DFT results

Formula & Space group & Case & Functional & Result \\
\hline
CCl$_{2}$F$_{3}$I & Cmce & -1.2% strain applied along the [001] axis & r²SCAN+D3(BJ) & maximum first-shell bond length around fluorine 1.317 angstrom; average strain perpendicular to the loading direction 0.398 % \\
fluorine & Cmce & pressure: 4 GPa & HSE06+D3 & maximum first-shell bond length around fluorine 1.387 angstrom; relative change in volume ΔV/V$_{0}$ -23.87 % \\
BiNS2F6 & Cmmm & - & HSE06+D3 & maximum first-shell bond length around fluorine 2.003 angstrom \\
C$_{2}$F$_{6}$Hg$_{2}$O$_{6}$S$_{2}$ & P$\bar{1}$ & - & r²SCAN+D3(BJ) & maximum first-shell bond length around fluorine 1.332 angstrom \\
Cs2HfF4Br2 & C2/m & +1% biaxial strain in the (001) plane & DFT (r2SCAN) & maximum first-shell bond length around fluorine 1.973 angstrom; ε$_{⊥}$ (normal to the (001) plane) -0.800 % \\
AlAg$_{3}$F$_{8}$ & C222 & -1% strain applied along the [100] axis & DFT (r2SCAN) & maximum first-shell bond length around fluorine 2.102 angstrom; average strain perpendicular to the loading direction 0.302 % \\
CCl$_{3}$F$_{3}$Ge & C2/m & +1% strain applied along the [100] axis & HSE06+D3 & maximum first-shell bond length around fluorine 1.345 angstrom \\
Sc3SbIn2F14 & Imm2 & - & DFT (r2SCAN) & maximum first-shell bond length around fluorine 2.594 angstrom \\